First-principles data

Ge1 Ir1 in Pnma, no. 62
functional: r2SCAN
elastic shear modulus: 68 GPa
elastic modulus (E): 182 GPa

Ag4 O5 Sb2 in Pnna, no. 52
functional: DD-r2SCANH with spin-orbit coupling
calculated bandgap: 3.20 eV

wurtzite HgS in P63mc, no. 186, (21-30) surface
functional: PBEsol
ionization energy: 5.37 eV
measured: HgS (phase not stated): ionisation energy 5.9 eV (photoelectric threshold)

Ba1 Mg2 O3 in Immm, no. 71
functional: r2SCAN
total magnetic moment per atom: 0.00 μB/atom

Co2 K1 Se3 in P21/m, no. 11
functional: r2SCAN
ΔE_f: -0.58 eV/atom

Li1 Mo1 N2 in R3m, no. 160
functional: r2SCAN
V/N: 9.6 A^3/atom

B4 C1 Cl6 O1 in R3m, no. 160
functional: rev-vdW-DF2
ΔE_f: -0.77 eV/atom

Al1 La3 O6 in Cmc21, no. 36
functional: r2SCAN+U
bulk modulus B_0: 125 GPa

tetragonal spinel Cu2GeO4
functional: r2SCAN
elastic shear modulus: 55 GPa
elastic modulus (E): 142 GPa

Ba2 Mn1 O4 in I4/mmm, no. 139
functional: r2SCAN
total magnetic moment per atom: 0.00 μB/atom

Zr2Cu2Be15 in R-3m
functional: r2SCAN
elastic shear modulus: 130 GPa
elastic modulus (E): 296 GPa

Ga3 Nd3 Pt8 in C2/m, no. 12, (001) surface
functional: r2SCAN
surface formation energy: 1.25 J m⁻²